DFT results

Compound  Space group  Functional  Least direct HSE06 gap's slope with the logarithm of the volume [eV]
Rb2K4CdP2Te  R-3m  HSE06 under pressure (with r²SCAN's cells and pressures)  -2.73